1. La4Ir2Rh (space group C2/m): PET-OMat-S (machine-learned potential) atomic volume 29.0 A^3/atom
2. Nb4WMo5 (space group P4/mmm): PBEsol atomic volume 16.2 A^3/atom